Computed values

| Compound | System | Functional | Remark | E_B(Ti 2p3/2) (E_F = 0, calibrated to one experimental line) [eV] |
|---|---|---|---|---|
| bare TiN(100) | surface Ti atom (bonded to 5 N, and to N of the adsorbate; 0.4 Å above the adsorbate-free surface's top heavy atom) beside intact adsorbed NH, coverage 0.86 per nm² | RPBE ΔSCF on r2SCAN+rVV10 geometries | its lab check passed, but had no case like this; its calibration, in a metal, may not carry over; a bond of the surface opens | 455.03 |